Simulation summary

RbErS2 (space group R-3m), holes by hybrid DFT (HSE06) => thermoelectric power (TEP) at 900 K with doping of 1e+18 per cubic centimetre 710 μV K⁻¹, thermoelectric power (TEP) at 900 K with doping of 1e+19 per cubic centimetre 512 μV K⁻¹, thermoelectric power (TEP) at 900 K with doping of 1e+20 per cubic centimetre 316 μV K⁻¹, thermoelectric power (TEP) at 900 K with doping of 1e+21 per cubic centimetre 144 μV K⁻¹
PbCuP2O7 (space group P2_1/c) by DFT (r2SCAN) (remark: without LO-TO splitting) => maximum zone-center phonon frequency (no LO-TO splitting) 1171 cm-1